Simulation summary

When Ru substituting for Rh in Sc3Rh2In3 [P-62m] (1 in 6) is calculated with hybrid DFT (HSE06), the density of states within about 0.4 eV of the Fermi energy is 0.494 states/eV per atom.
We ran DFT-PBEsol on Na substituting for Zr (next to 12 Al, 3 Y and 1 Zr) in YZr3Al8 [P3m1] (1 in 9) and found that its density of states within about 0.4 eV of the Fermi energy is 0.385 states/eV per atom.
We ran DFT-PBEsol on Au_Ir in Al2IrHf [Cmcm] (on 1 of 8 sublattice sites) and found that its density of states within about 0.4 eV of the Fermi energy is 0.392 states/eV per atom.
When Ta substituting for Sc in ScZrCoZn [F-43m] (1 in 8) is calculated with HSEsol, the density of states within about 0.4 eV of the Fermi energy is 0.469 states/eV per atom, the spin polarization near the Fermi level is 22.71 %, the net spin magnetic moment per cell is 7.335 Bohr magnetons and the largest on-site spin moment is 1.877 Bohr magnetons.